r2SCANh gives MgTiN2 (R-3m) a magnetic moment of 0.00 μB per atom. r2SCAN+U gives MnTiO3-I(10-17) surface a surface formation energy of 0.96 J/m^2.